Computed values

With r2SCAN meta-GGA, we obtain for the Cu-O complex (substitutional Cu and off-center substitutional O on two Ni sites) in NiAl (Pm-3m) (CsCl type structure, 108-site supercell, 5.71 Å apart, on lattice sites 4.96 Å apart, sharing no host neighbours, O beside 4 Al and 1 Ni) a minimum O-Al distance of 1.97 Å and an O off-site displacement of 1.17 Å.